First-principles data

crystal, symmetry, system, theory, remark, net spin moment of the cell [μB], largest spin moment on one atom [μB]
defect chalcopyrite CdAl2Te4, I-4, "Pb on the Al site (Pb_Al) (site 2 of 2), 1 in 10", PBE, doubtful, 0.497, 0.049